added Na atom in a-In₂O₃, charge +1, mean over cells by r²SCAN (remark: not checked against measurements; a learned potential made the glass) => energy barrier to migrate 10 Å from the most stable site 2.13 eV